First-principles data

PBEsol predicts that a Fe dopant on a Co site in fluorite-type CoSi$_2$ (remark: not checked against measurements) has a change in formation energy at a hydrostatic volume change of -1.5% of 12 meV, a change in formation energy at a hydrostatic volume change of +1.5% of -12 meV, a change in formation energy at -2% biaxial strain in the (001) plane of 1 meV, a change in formation energy at +2% biaxial strain in the (001) plane of -20 meV, a change in formation energy at -1% strain under uniaxial stress along [100] of 1 meV and a change in formation energy at +1% strain under uniaxial stress along [100] of -3 meV.